At the r2SCAN+U level, Fr₃CoF₆ (space group P1̄) shows a computed smallest direct band-gap energy E_g,dir of 2.59 eV and a computed E_g^SOC of 2.54 eV.
According to r2SCAN meta-GGA, Ba₂YGaO₅ (space group P2₁/c) has an elastic stiffness constant C46 of 0.9 GPa.
At the r2SCAN+U+rVV10 level, NiTeO4 (space group P2/m) shows a compression modulus of 72 GPa.
According to r2SCAN meta-GGA, RhPd3Pt4 (space group I4/mmm) has a Rh 4d PDOS at E_F (states/eV/Rh atom) of 2.04, a Pd 4d PDOS at E_F (states/eV/Pd atom) of 1.26 and a Pt 5d PDOS at E_F (states/eV/Pt atom) of 1.38.
At the r2SCAN meta-GGA level, Sr₃Cu₂Sn₇ (space group Cmmm) shows a Sr 4d PDOS at E_F (states/eV/Sr atom) of 0.33, a Cu 3d PDOS at E_F (states/eV/Cu atom) of 0.098, a Sn 5s PDOS at E_F (states/eV/Sn atom) of 0.058 and a Sn 5p PDOS at E_F (states/eV/Sn atom) of 0.36.
At the r2SCAN meta-GGA level, Y₃CoGa₅ (space group P6̄2m) shows an optical absorption per unit volume of a small spherical particle in water between 400 and 700 nm of 12 μm²/μm³ and an optical absorption per unit volume of a small spherical particle in water between 700 and 1350 nm of 4.5 μm²/μm³.
At the r2SCAN+rVV10 level, CsAlThTe₄ (space group P2₁/m) shows a main component V_zz of the EFG tensor at Cs of 3.38 ×10²¹ V/m², a cesium electric field gradient (EFG) asymmetry parameter of 0.42, a magnitude of e²qQ/h at the Cs site of 0.280 MHz, a highest ν_NQR(Cs) of 0.059 MHz, a main component V_zz of the EFG tensor at Al of 0.85 ×10²¹ V/m² and an aluminum electric field gradient (EFG) asymmetry parameter of 0.86.
At the r2SCAN+rVV10 level, Cs₂ThBr₄F₂ (space group C2/m) shows a mean atomic volume of 33.3 Å³/atom.
According to r2SCAN meta-GGA, LiNd5S8 (space group I-4) has a mean atomic volume of 22.4 Å³/atom.
At the r2SCAN meta-GGA level, NbPd2Pt2 (space group C2/m) shows a bare conduction-electron plasma energy E_p of 3.75 eV, a smallest principal value of unscreened ħω_p of 3.54 eV, an α_s (opaque sample) of 38 %, a daylight transmittance of a 10 nm film of 11 %, a width of the hyperbolic region of 0.00 eV and a mean imaginary dielectric constant ε₂ due to interband transitions at wavelengths of 800 to 2500 nm of 48.
According to r2SCAN+rVV10, CsNaAg₂I₄ (space group I222) has a computed bandgap energy of 2.46 eV.
According to r2SCAN meta-GGA, TiNb2Al2 (space group P4/mbm) has a reflectance at 450 nm of 47 %, a reflectance at 550 nm of 46 %, a reflectance at 633 nm of 47 % and a reflectance at 650 nm of 47 %.
According to r2SCAN meta-GGA, Mn₂CoSi (space group Pmmm) has a plasma frequency of 3.60 eV, a r.m.s. Fermi speed of 3.84 ×10⁵ m/s, a figure of merit ρ_0λ of 15.4 ×10⁻¹⁶ Ω m², a smallest principal plasma frequency of 2.81 eV, a ħω_p (max) of 4.51 eV and a ρλ along the most favorable axis of 9.89 ×10⁻¹⁶ Ω m².
At the r2SCAN meta-GGA level, CuGeSbO5 (space group C2/c) shows a magnitude of e²qQ/h at the Ge site of 23.0 MHz, a highest ν_NQR(Ge) of 3.83 MHz, a main component V_zz of the EFG tensor at Sb of 8.01 ×10²¹ V/m², an antimony electric field gradient (EFG) asymmetry parameter of 0.47, a magnitude of e²qQ/h at the Sb site of 105 MHz and a highest ν_NQR(Sb) of 30.3 MHz.
At the r2SCAN+U level, AgMgNiF₆ (space group C2/c) shows an Ag atomic magnetic moment μ(Ag) of -0.58 μ_B and a Ni atomic magnetic moment μ(Ni) of 1.69 μ_B.
According to r2SCAN meta-GGA, MgCu₄ZnGa₂ (space group P4/mmm) has a formation energy of -0.11 eV atom⁻¹.
At the r2SCAN meta-GGA level, Ca2LaIrO6 (space group P21/c) shows a density of states at the Fermi level of 0.063 per eV per atom.
At the r2SCAN meta-GGA level, ZrCoSi₂ (space group Immm) shows a compression modulus of 168 GPa.
At the r2SCAN meta-GGA level, Pd₆Sn₂Te (space group P6̄2m) shows a L* value of 79, an a* (CIELAB colour) of 0.00, a b* of 8 and a C*_ab of 8.
At the r2SCAN+rVV10 level, C₁₂H₁₀CrO₃S (space group P2₁) shows a computed bandgap energy of 3.26 eV.
At the r2SCAN meta-GGA level, ScZr₂Sn (space group Cmcm) shows a L* value of 78, an a* (CIELAB colour) of 2, a b* of 3 and a C*_ab of 4.
At the r2SCAN meta-GGA level, monoclinic Cr3Se4 (space group C2/m) shows a magnetic moment of 1.43 μB per atom.
At the r2SCAN meta-GGA level, Fe₃Ni (space group R3̄m) shows a magnetic moment of 2.27 μB per atom.
According to r2SCAN meta-GGA, VPd₁₅Sn₄ (space group P4/mmm) has a main component V_zz of the EFG tensor at V of -2.24 ×10²¹ V/m², a vanadium electric field gradient (EFG) asymmetry parameter of 0.00, a magnitude of e²qQ/h at the V site of 2.81 MHz and a highest ν_NQR(V) of 0.603 MHz.